Calculated properties

Cs2Te3 [Cmc21]
functional: r2SCAN+rVV10
magnetic moment per atom: 0.0 μ_B/atom

LiVO₃ [#15]
functional: DFT (r2SCAN)
ΔH_f: -2.5 eV per atom

RuRhIn2 [Fm-3m]
functional: r2SCAN+rVV10
magnetic moment per atom: 0.0 μ_B/atom

CaGeTe2 [Pm]
functional: r2SCAN+rVV10
compression modulus: 35 GPa

In₂PN(102) surface [#122]
functional: DFT (r2SCAN)
ionization potential (IP): 5.3 eV

zinc-blende GeSi [F-43m]
functional: HSEsol
theoretical bandgap energy: 1.0 eV
lab value: Si0.5Ge0.5 (alloy, amorphous): optical gap 1.43 eV (film, hydrogenated a-Si,Ge:H, about 50 at.% Ge, magnetron sputtered, Tauc plot)

skutterudite Sn₃Ir₂S₃ [#148]
functional: hybrid DFT (HSE06)
theoretical minimum direct band gap: 1.40 eV

KInBr₂ [#11], gap: HSE06, wavelength: 589, thickness: 500
functional: r2SCAN+rVV10
theoretical Kane energy E_P of the lowest direct interband transition: 6.46 eV